Formula; Space group; Theory; Average DOS within approximately ±0.4 eV of the Fermi level [states/eV per atom]; Electron spin polarization in an energy window around EF [%]; Maximum atom-resolved spin moment [μB]
MnRuP4; P2/m; SCAN; 0.256; -87.93; 1.218